Computed values

We ran r²SCAN on an additional Sc atom in organosilicate glass (SiCOH) containing one CH3 group for every three Si (q = +1, average of the lowest-energy sites of the cells) (remark: the glass is a bond-switching model) and found that its QTAIM charge of Sc is 2.05 e and its M_tot is 0.0 Bohr magnetons.